Computed values

CrPSe [P213, No. 198] by HSE06 → theoretical least direct gap 2.09 eV
C19H13ClN2 [P-1, No. 2] by HSE06 → theoretical least direct gap 3.37 eV, theoretical band gap with spin-orbit coupling 3.37 eV
AgMg2AlS4 [I-42m, No. 121] by GW (G₀W₀@r2SCAN) → theoretical least direct gap 4.30 eV, quasiparticle weight at valence top 0.78, quasiparticle weight at conduction bottom 0.82, theoretical band gap with spin-orbit coupling 4.05 eV, theoretical least direct gap with spin-orbit coupling 4.29 eV
Pr2(CN2)3 [C2/m, No. 12] by HSE06 (remark: 4f levels left out) → theoretical least direct gap 3.67 eV
Na2CuMnBr6 [P1] by HSE06 → theoretical least direct gap 1.80 eV
C10H18Al2N2O12 [C2] by r2SCAN+rVV10 → theoretical least direct gap 5.35 eV
C16H14 [P21, No. 4] by HSE06 → theoretical least direct gap 3.85 eV, theoretical band gap with spin-orbit coupling 3.85 eV
α-Al2O3 [R-3c] by HSE06 → theoretical least direct gap 8.10 eV, theoretical band gap with spin-orbit coupling 8.09 eV; vs lab value: band gap = 8.8 eV (α (sapphire)), band gap = 8.8 eV (α, 300 K)
LiInNpBr6 [P-31c, No. 163] by HSE06 → theoretical least direct gap 1.57 eV
Rb2TcI6 [Fm-3m, No. 225] by HSE06 → theoretical least direct gap 1.69 eV
Bi2CoO3(SO4) [Pbcm, No. 57] by HSE06 → theoretical least direct gap 3.92 eV, theoretical band gap with spin-orbit coupling 3.51 eV
MgTiF6 [Fm-3m, No. 225] by HSE06 → theoretical least direct gap 6.86 eV, theoretical band gap with spin-orbit coupling 6.83 eV